Calculated properties

3C-SiC (110) (No. 216), 6.2 Å layer with hydrogen surface passivation by DFT-LDA (remark: doubtful: it includes the strain energy of another functional's geometry) => surface energy relative to the bulk and H2 molecules -0.229 J/m²
monoclinic tin silicide SnSi3 (100) (No. 10), 5.7 Å layer with hydrogen surface passivation by SCAN (remark: doubtful: it includes the strain energy of another functional's geometry) => surface energy relative to the bulk and H2 molecules 0.189 J/m²